{"formula": "Cu4HfIn", "sg": "P63mc", "case": "(0001) slab", "xc": "RPBE", "ΔE_Cl (RPBE) [eV]": -0.98, "ΔE_OH* (RPBE) [eV]": -0.58, "E_ads(Cl) − E_ads(OH) (RPBE) [eV]": -0.40}
{"formula": "CuSn3Ti5", "sg": "P63/mcm", "case": "(10-10) slab", "xc": "RPBE", "remark": "relaxed again to a volume 10% larger than its try's", "ΔE_Cl (RPBE) [eV]": -2.22, "ΔE_OH* (RPBE) [eV]": -1.84, "E_ads(Cl) − E_ads(OH) (RPBE) [eV]": -0.38}
{"formula": "Al2Si2U", "sg": "Cmmm", "case": "(0 1 0) slab", "xc": "RPBE", "ΔE_Cl (RPBE) [eV]": -1.05, "ΔE_OH* (RPBE) [eV]": -0.84}
{"formula": "Ge3Ni6Si2Sn", "sg": "Pmn21", "case": "(3 0 1) slab", "xc": "RPBE", "ΔE_Cl (RPBE) [eV]": -1.18, "ΔE_OH* (RPBE) [eV]": -1.01, "E_ads(Cl) − E_ads(OH) (RPBE) [eV]": -0.17}